Calculations on HF-modified GaN(0001) (1.9 HF adsorbed per nm², top Ga initially 75% OH-capped and 25% H2O-capped) (periodic surface cell, 1.05 nm² in area) with r2SCAN+rVV10 (remark: the polar slab has an unscreened field; the starting surface has a lower form) yield a VBM of the upper half of the slab vs. vacuum of -7.03 eV and a CBM of the slab's upper half vs. vacuum of -3.53 eV.
With harmonic transition-state theory on RPBE//rev-vdW-DF2, we obtain for the reaction MoI4* + SiCl3* → MoI3* + SiCl3I* on Si-terminated tetragonal MoSi2(112) (remark: the surface itself rearranges; only an estimate, as no saddle converged) a log10 of the forward rate constant in site⁻¹ s⁻¹ at 200 °C and unit coverages of -4.0, a log10 of the forward rate constant in site⁻¹ s⁻¹ at 300 °C and unit coverages of -1.1, a log10 of the forward rate constant in site⁻¹ s⁻¹ at 400 °C and unit coverages of 0.9 and a log10 of the site-normalized backward rate constant in s⁻¹ at unit coverages, 300 °C of -6.1.
Calculations on adsorbed atomic F on Ir(111), with a quarter layer of O in fcc hollows (2×2) (coverage 0.98 per nm²) with r2SCAN on r2SCAN+rVV10 geometries yield a post-adsorption work function φ of 6.12 eV.
With transition-state theory on r2SCAN+rVV10, we obtain for the reaction butanal → C4H7O* + H* (by C-H scission) on clean Pt(111) surface (1.07 nm² surface unit cell, gas-phase pressure of 10 Pa) (remark: this method missed its lab check on sticking probabilities; assumes that the H is carried off; its electronic state is in doubt) a log10 of the net turnover frequency in s⁻¹ at 150 °C, neglecting competing reactions of 4.5, a log10 of the net turnover frequency in s⁻¹ at 250 °C, neglecting competing reactions of 4.4, a log10 of the net turnover frequency in s⁻¹ at 350 °C, neglecting competing reactions of 4.3 and a log10 of the net turnover frequency in s⁻¹ at 450 °C, neglecting competing reactions of 4.0.